First-principles data

Crystal; Space group; Theory; Result
Sn2Si4GeC; Pm, #6; DFT-r2SCAN; "average nearest-neighbor distance for germanium atoms 2.375 Å; average nearest-neighbor distance for silicon atoms 2.131 Å"
ordered Ag2HgSi0.5Ge0.5STe3; Cm, #8; DFT-HSE06; "average nearest-neighbor distance for germanium atoms 2.188 Å; average nearest-neighbor distance for silicon atoms 2.080 Å"
ordered Sr0.5Ca0.5Si0.5Ge0.5N; Pm, #6; DFT-PBEsol; "average nearest-neighbor distance for germanium atoms 1.848 Å; average nearest-neighbor distance for silicon atoms 1.708 Å"
Sn2Ge3SiC2; Pm; DFT-r2SCAN; "average nearest-neighbor distance for germanium atoms 2.100 Å; average nearest-neighbor distance for tin atoms 2.445 Å"